Computed values

crystal & symmetry & case & method & remark & result \\
\hline
non-crystalline In–Ga–Zn oxide with [In]:[Ga]:[Zn] = 3:1:1 & - & O atom (bonded to 2 In and 1 Ga; 2.94 Å from the defect) at an O vacancy holding one H (charge +1; as H on metal; the missing O was bonded to 3 In and 1 Zn; nearest metals In at 2.1 Å, In at 2.2 Å, Zn at 2.6 Å, In at 2.7 Å and Zn at 2.9 Å) & r2SCAN & not checked against measurements; a learned potential made the glass; without the cell's charged background, about 0.2 eV higher per unit of positive charge; with the core hole its sign may differ & initial-state O 1s core-level binding energy shift relative to the O average in the defect-free film -0.30 eV; initial-state contribution to the O 1s binding energy shift, referenced to the same atom with no defect present 0.05 eV \\
initially bare amorphous HfO2, then modified (O replaced by 2 Br: 2.5 per nm²) & - & recoil ejection of HfBr from the surface, kick along the outward normal to the group HfBr as a whole with ligands that it shared with its neighbours, which has 3 Hf-O, 3 Hf-Br and 1 Br-Hf bonds to the surface and whose Hf lies 1.62 Å below the highest atom, 1.19 nm² cell at 0 K & HSE06 on r²SCAN geometries & not checked against measurements; a learned potential made the glass & rigid separation energy of neutral HfBr from the surface (no atoms relaxed) 18.50 eV \\
non-crystalline In–Ga–Zn oxide with [In]:[Ga]:[Zn] = 2:3:1 & - & O atom (bonded to 2 In and 1 Zn at 1.90 to 2.23 Å), undefected host, quenched structure no. 5 & HSE06 on r²SCAN geometries & such values missed their lab check; a learned potential made the glass; the sign means little, as η is near 1 & oxygen-17 quadrupolar coupling C_Q 0.96 MHz \\
diffusion of the pair of substitutional Cu and a vacancy on Ta sites along the (11-22) twin boundary in WC-type TaN & - & - & PBEsol & not checked against measurements; not relaxed in its magnetic state & defect segregation energy, E$_{seg}$, from the TaN bulk to the boundary (negative for attraction) -3.07 eV \\
fluorinated bixbyite Y$_2$O$_3$(111) with 3.1 F/nm² & - & reaction Y* + 3 F* + SiH4(g) → Y vacancy + YHF2(g) + SiH3F(g) at a top Y atom (originally bonded to 3 O and 3 F), surface unit cell of 1.94 nm² & ωB97M-V//r²SCAN+rVV10 & r2SCAN+rVV10 missed its lab check on which materials etch & energy change of the overall reaction per etched atom 10.20 eV \\
(0001) face of wurtzite-structure ZnO after hydroxylation, carrying 5.6 OH bridges per nm² & - & reacted GaEt3 (split into C4H10Ga (on O) and C2H5 (on Zn)), adsorbate coverage of 0.92 per nm² & r²SCAN on r²SCAN+rVV10 geometries & the slab has an unscreened polarization field; other products may be lower & change in the vacuum energy level from the adsorbate-free to the adsorbate-covered surface 1.44 eV \\
BAs:Si (F-43m, [Si] = 2.3×10²¹ cm⁻³, 6.25% of the As sublattice) & - & periodic charge-neutral doping, pristine r2SCAN lattice constants & r2SCAN & not checked against measurements & spin-orbit-induced change in the band-filling energy E$_v$ − E$_F$ of the undoped host at equivalent rigid-band hole doping 0.065 eV \\
cubic indium sesquioxide & - & N-for-O substitution (N$_{\mathrm{O}}$), total magnetic moment 1 μB for q = +2 and 0 μB for q = +1 & r2SCAN & one charge is never the lowest (negative U); this method missed its lab check & charge-state transition level (2+/+) referenced to the VBM 0.76 eV; charge-state transition level (2+/+) under the CBM 0.90 eV \\
interstitial H in amorphous In-Ga-O with an In/Ga atomic ratio of 1/2 & - & 180-atom supercell, sample 1, E$_F$ at the CBM, referenced to ½H$_2$ & HISS & a learned potential made the glass; the activation energy is too high, to judge by measurements & E$_f$ + E$_m$ (lowest formation energy, long-range migration barrier), q = +1 0.86 eV \\
TiN(001)/monoclinic HfO$_2$(010)/TiN(001) capacitor with excess oxygen (7.5 atoms/nm²) & - & N atom (bonded to 4 Ti at 1.97 to 2.21 Å; 2.4 Å from the defect's centre; 0.5 Å into the electrode from the electrode's outer plane) at interstitial F (0.6 Å outside the electrode's outer plane) in a stack & r²SCAN ΔSCF & atoms' shifts narrowly missed their lab check; one small model of the interface; includes a wider rearrangement of the stack; atoms move off their sites & N 1s core-level shift (CLS) referenced to the same atom in the defect-free cell -0.68 eV \\
elementary step N$_2$O* → NO* + N* on Cl-covered Ru(0001) with 5.9 preadsorbed Cl atoms per nm² & - & 1.02 nm² surface supercell & harmonic transition-state theory on rev-vdW-DF2 & this method missed its lab check on clean surfaces' barriers & lg(k$_{fwd}$/s⁻¹) at 200 °C 10.9; lg(k$_{fwd}$/s⁻¹) at 300 °C 11.1; lg(k$_{fwd}$/s⁻¹) at 400 °C 11.2; lg(k$_{rev}$/s⁻¹) at 300 °C, site-normalised, unit coverages -5.1; log₁₀ of the reaction probability per gas-surface collision at 300 °C, without blocking by the layer 0.0 \\
non-crystalline In–Ga–Zn oxide with [In]:[Ga]:[Zn] = 3:2:1 & - & O atom (bonded to 1 Ga and 2 Zn; 2.83 Å from the defect) at an O vacancy holding one H (charge -1; as H on metal; the missing O was bonded to 2 In, 1 Ga and 1 Zn; nearest metals Ga at 1.6 Å, In at 2.1 Å, In at 2.2 Å, Zn at 2.9 Å and Zn at 3.0 Å) & r2SCAN & not checked against measurements; a learned potential made the glass; it may ionize in a larger cell; metals trap two of the electrons, and in HSE06 such forms are almost never as stable as charge +1; without the cell's charged background, about 0.2 eV higher per unit of positive charge; with the core hole its sign may differ & initial-state O 1s core-level binding energy shift relative to the O average in the defect-free film -0.24 eV; initial-state contribution to the O 1s binding energy shift, referenced to the same atom with no defect present -0.01 eV \\
orthorhombic molybdenum mononitride (MoN) & Pnma, no. 62 & vacancy-assisted Ga migration, on the Mo site, paired with a V_Mo, axes b < c < a & PBEsol on r²SCAN geometries & the same calculation in r2SCAN missed its lab check; the perfect host can distort, which makes this less sure; a structure wasn't relaxed in its final electronic state & activation energy for diffusion with a frozen-in vacancy concentration 2.89 eV \\
elementary step SiH$_4$(ads) + Br(ads) → SiH$_3$(ads) + HBr(ads) on Si-terminated NbSi$_2$(10$\bar{1}$2) at a precoverage of 6.5 Br nm⁻² & - & 1.53 nm² surface supercell & harmonic transition-state theory on r²SCAN+rVV10//rev-vdW-DF2 & the same calculation in rev-vdW-DF2 missed its lab check on clean surfaces' barriers; the surface itself rearranges; the barrier may be too high, as the path starts above the reactants' lowest state; the layer rearranges into a higher form than its reference, and a lower one may exist & log₁₀(k$_1$/s⁻¹), forward step, per site with θ = 1 for each adsorbed reactant, T = 200 °C -10.2; log₁₀(k$_1$/s⁻¹), forward step, per site with θ = 1 for each adsorbed reactant, T = 300 °C -6.4; log₁₀(k$_1$/s⁻¹), forward step, per site with θ = 1 for each adsorbed reactant, T = 400 °C -3.7; lg(k$_{rev}$/s⁻¹) at 300 °C, site-normalised, unit coverages -1.5 \\
a shorted capacitor of polar (Pca21) ZrO2 (001) between Ti-ended TiB2(0001) electrodes & - & 8 cation planes thick, AlB2-type TiB2 strained to fit the film, abrupt single-domain model, polarization counted from cubic fluorite & TASK on r²SCAN+rVV10 geometries & the same calculation in HSE06 missed its lab check; the film became distorted at an interface & n-type SBH (polarization away from the interface) 0.92 eV; φ$_{Bn}$ at the interface where P points from the film into the electrode 0.45 eV; Schottky barrier for holes Φ$_{Bp}$ (P away from the contact) 4.20 eV; hole SBH at the interface on the head side of the polarization vector 4.66 eV \\
reaction of H$_2$PO$_4$⁻ with Si(OH)$_2$-O in the Si(OH)$_2$O(SiH$_2$O)$_3$ ring (cluster model of SiO$_2$) in aqueous solution, breaking the Si-O bond & - & plus 3 explicit H2O, etchant conc. 1 M, proceeding associatively & ωB97M-V/SMD//B3LYP-D4 & this method missed its lab check & gas-phase electronic contribution to ΔG‡ at 25 °C -49.6 kJ mol⁻¹; continuum solvation component of the Gibbs free energy barrier at 25 °C 51.8 kJ mol⁻¹; ΔZPE term of the free-energy barrier ΔG‡ at 25 °C 2.7 kJ mol⁻¹; thermal enthalpy component of the free energy barrier at 25 °C -3.5 kJ mol⁻¹; entropic component of the activation free energy (−TΔS, 25 °C) 67.0 kJ mol⁻¹ \\
Pca2₁ Hf$_{0.25}$Zr$_{0.75}$O$_2$ with 6.25% Sc on cation sites, compensated by vacancies on 1.56% of O sites & - & σ = 0, Zr$_{23}$Hf$_7$Sc$_2$O$_{63}$ SQS (one configuration), homogeneous P reversal through P4_2/nmc & r²SCAN+rVV10 & - & V/N$_{cation}$ at the transition state 33.66 Å3; calculated energy band gap (at the transition state) 4.33 eV \\
tetragonal ordered Mg$_{0.5}$Zn$_{0.5}$Se & P$\bar{4}$m2, no. 115 & Ru-for-Mg substitution (Ru$_{\mathrm{Mg}}$), ordered phase of the alloy & DD-RSH-CAM & less sure for a partly filled d or f shell & charge-state transition level (2+/+) referenced to the VBM 0.53 eV; charge-state transition level (2+/+) under the CBM 3.22 eV; charge-state transition level (+/0) referenced to the VBM 1.06 eV; donor ionization energy (+/0) 2.69 eV; acceptor ionization energy (0/−) 2.81 eV; charge-state transition level (0/−) under the CBM 0.94 eV \\
bare AlN(10-10) & - & C atom (bonded to O and 2 C, and to N of the surface) of intact adsorbed hexafluoroacetylacetone (enol), coverage 1.08 per nm² & r²SCAN+rVV10 & at best metastable, as a reacted form is lower & d(C–O) 1.41 Å; smallest bond length d(C–C) 1.51 Å; maximum bond distance r$_{max}$(C–C) 1.56 Å; C–N(surf) bond length 1.50 Å; vertical offset Δz from the highest non-H atom of the pre-adsorption surface 1.7 Å \\
Be-doped monoclinic ZrO$_2$ (P21/c) with Be on 3.12% of cation sites and charge-compensating vacancies on 1.56% of O sites & - & epitaxially strained to the (111) plane of the polar phase at +2% biaxial strain, in its own lowest-energy orientation, single Zr$_{31}$BeO$_{63}$ SQS & r²SCAN+rVV10 & - & mean Bader charge on O atoms -1.34 e \\
non-crystalline In–Ga–Zn oxide with [In]:[Ga]:[Zn] = 10:1:1 & - & O atom (bonded to 3 In and 1 Zn; 3.85 Å from the defect) at an O vacancy holding one H (charge -1; as H on metal; the missing O was bonded to 4 In; nearest metals In at 2.0 Å, In at 2.0 Å, In at 2.5 Å, In at 2.5 Å and Zn at 3.4 Å) & HSE06 on r²SCAN geometries & such values missed their lab check; a learned potential made the glass; it may ionize in a larger cell; metals trap two of the electrons, and in HSE06 such forms are almost never as stable as charge +1 & oxygen-17 quadrupolar coupling C_Q 2.43 MHz \\
monoclinic HfO$_2$(001) film on an amorphous SiO$_2$ substrate & - & O atom (bonded to 1 Si at 1.59 Å and 1 Hf at 1.96 Å with an angle of 154°; 3.2 Å from the defect's centre; 1.5 Å into the amorphous SiO2 from the interface) at an O vacancy with added 2 H (charge 0; 1.2 Å into the monoclinic HfO2 from the interface) in a stack & PBEsol ΔSCF on HSE06 geometries & atoms' shifts narrowly missed their lab check; one small model of the interface; includes this model's interface dipole & O 1s core-level shift relative to the mean binding energy inside the defect-free monoclinic HfO$_2$ 0.08 eV; frozen-orbital (initial-state) contribution to the O 1s BE shift relative to the mean line of the defect-free monoclinic HfO$_2$ interior -0.66 eV; final-state component of the O 1s CLS vs. the mean line in the interior of pristine m-HfO$_2$ 0.74 eV \\
the aqueous cleavage of the Si-C bond of Si(OH)-CH2 at a corner of the cage Si4(CH2)6, whose other corners bear H (a cluster model of SiC) by OH⁻ & - & 3 further explicit waters, etchant at 1 mol/L, associative path & ωB97M-V/SMD//B3LYP-D4 & this method missed its lab check & electronic energy of the pre-reaction complex with respect to the separated reactants -61.1 kJ mol⁻¹; TS1 electronic energy relative to the free reactants (Si-O bond forms) 17.0 kJ mol⁻¹; relative electronic energy of the adduct intermediate (separated reactants set to zero) 5.1 kJ mol⁻¹; electronic energy of TS2 (Si-C bond cleavage and H transfer) relative to the separated reactants 61.2 kJ mol⁻¹; electronic energy ΔE of the product complex referenced to the free reactants -129.8 kJ mol⁻¹ \\
ordered Hf$_{0.5}$Zr$_{0.5}$O$_2$ & Pc, no. 7 & defect pair of a Sr-for-Hf substitution and a F-for-O substitution (Sr$_{\mathrm{Hf}}$–F$_{\mathrm{O}}$), polar orthorhombic phase, Hf and Zr in alternate (001) planes, charge 0, spin 1/2, on the O site with 2 Hf and 1 Zr at a mean 2.11 Å, about C1 symmetry, nucleus: O with 1 Hf at 2.01 Å, 1 Zr at 2.14 Å, 1 O at 2.26 Å and 1 Sr at 2.52 Å, 2.26 Å from the atom with the most spin & HSE06 & this charge is never the stable one; the defect's images may have set the spin's place & isotropic ¹⁷O HFCC -50.0 MHz; electron–nuclear dipolar coupling constant T for ¹⁷O (A∥ = A$_{iso}$ + 2T) -73.3 MHz; nuclear quadrupole coupling constant of ¹⁷O -7.47 MHz; EFG asymmetry parameter η 0.44; ∫(ρ↑ − ρ↓) dV over the atom's Voronoi cell 0.460 electrons; N$_s$↑ − N$_s$↓ in the atom's PAW sphere 0.009 electrons \\